Calculated properties

ωB97X-D3(BJ) run on gaseous MoMeCl2⁻, quintet, anion of: dichloro(methyl)molybdenum finished: r(Mo-C) = 2.144 Å, distance from the molybdenum centre to a ligand chlorine atom = 2.422 Å, min ∠C-Mo-Cl = 100 °, θ_max(C–Mo–Cl) = 102 °, Cl–Mo–Cl interatomic angle = 158 °
ωB97X-D3(BJ) run on reactant complex of the gas-phase protolysis MoH2Cp2 + HI → MoH2CpI + CpH, spin singlet finished: Mo–C distance (bond broken in the reaction) = 2.23 Å, molybdenum-carbon bond order from Mayer analysis for the bond that the reaction breaks = 2.45, H–I distance (bond broken in the reaction) = 1.66 Å, hydrogen-iodine bond order from Mayer analysis for the bond that the reaction breaks = 0.85, Mo–I separation for the bond created by the reaction = 4.22 Å, Mo–I Mayer BO (bond made in the reaction) = 0.05
ωB97X-D3(BJ) run on the gas-phase ligand exchange MoH2Cp2 + Al(CH3)3 → MoH(CH3)Cp2 + AlH(CH3)2 finished: distance between the newly bonded Mo and C atoms in the first product = 2.23 Å, MBO of the newly formed Mo–C bond in product 1 = 0.96, Hirshfeld charge of Mo in the first product = 0.42 e, length of the newly formed Al–H bond in the second product = 1.59 Å, Mayer bond order of the new Al-H bond in the second product = 0.94, Hirshfeld charge at the Al center of the second product = 0.55 e
ωB97X-D3(BJ) run on gaseous Mo(C2H4), name: (ethylene)molybdenum finished: distance from the molybdenum centre to a ligand carbon atom = 2.103 Å
ωB97X-D3(BJ) run on gaseous Mo(tBu)F5⁻, doublet, anion of: (tert-butyl)pentafluoromolybdenum finished: distance from the molybdenum centre to a ligand carbon atom = 2.176 Å, minimum center–ligand bond length r(Mo–F) = 1.889 Å, longest Mo–F distance from the central atom to a ligand = 1.921 Å, min ∠C-Mo-F = 80 °, θ_max(C–Mo–F) = 151 °, smallest F–Mo–F bond angle = 81 °
ωB97X-D3(BJ) run on gas-phase ligand exchange MoCp(CO)2(NO) + AlCl3 → MoCl(CO)2(NO) + AlCpCl2 finished: length of the first reactant's molybdenum–carbon bond undergoing reaction = 2.34 Å, Mo-C Mayer BO (reacting bond, reactant 1) = 1.78, Mo Hirshfeld charge (first reactant) = 0.36 e, length of the reacting Al–Cl bond in the second reactant = 2.07 Å, Mayer bond order of the reacting Al-Cl bond in the second reactant = 1.27, Al Hirshfeld charge (reactant 2) = 0.54 e
ωB97X-D3(BJ) run on gaseous Mo(CO)2⁻, doublet, anion of: dicarbonylmolybdenum finished: distance from the molybdenum centre to a ligand carbon atom = 1.862 Å, C–Mo–C interatomic angle = 83 °
ωB97X-D3(BJ) run on gas-phase ligand-exchange reaction MoO2F2 + Al(CH3)3 → MoO2(CH3)F + Al(CH3)2F finished: distance between the newly bonded Mo and C atoms in the first product = 2.09 Å, MBO of the newly formed Mo–C bond in product 1 = 1.06, Hirshfeld charge of Mo in the first product = 0.99 e, length of the newly formed Al–F bond in the second product = 1.67 Å, Mayer bond order of the new Al-F bond in the second product = 1.06, Hirshfeld charge at the Al center of the second product = 0.65 e
ωB97X-D3(BJ) run on reactant complex of the gas-phase ligand exchange Mo(CH2CHCH2)Cp(CO)2 + AlCl3 → Mo(CH2CHCH2)Cl(CO)2 + AlCpCl2, spin singlet finished: Mo–C distance (bond broken in the reaction) = 2.30 Å, molybdenum-carbon bond order from Mayer analysis for the bond that the reaction breaks = 2.02, Al–Cl distance (bond broken in the reaction) = 2.12 Å, aluminum-chlorine bond order from Mayer analysis for the bond that the reaction breaks = 1.09, Mo–Cl separation for the bond created by the reaction = 4.44 Å, Mo–Cl Mayer BO (bond made in the reaction) = 0.02
ωB97X-D3(BJ) run on gaseous Mo(C2H4)⁻, quartet, anion of: (ethylene)molybdenum (remark: a ground state's spin is unsure) finished: distance from the molybdenum centre to a ligand carbon atom = 2.124 Å
ωB97X-D3(BJ) run on gaseous MoMe⁻, quintet, anion of: methylmolybdenum finished: r(Mo-C) = 2.155 Å
ωB97X-D3(BJ) run on gaseous MoMeCl2⁺, triplet, cation of: dichloro(methyl)molybdenum finished: r(Mo-C) = 2.030 Å, distance from the molybdenum centre to a ligand chlorine atom = 2.159 Å, C–Mo–Cl angle = 109 °, Cl–Mo–Cl interatomic angle = 130 °